Computed values

compound & symmetry & system & functional & remark & lowest stable net charge [e] \\
\hline
Si2ON2 & No. 36 & carbon at the nitrogen position (CN) & HSE06 & not checked against measurements & -1 \\